Simulation summary

According to HSE06 hybrid DFT, interstitial H in θ-Al2O3 [C2/m] (charge 0, spin 1/2, about Cs symmetry) (remark: this charge is never the stable one) has a summed spin population Σρ(Al) of 0.07 electrons, a summed spin population Σρ(H) of 0.54 electrons and a summed spin population Σρ(O) of 0.39 electrons.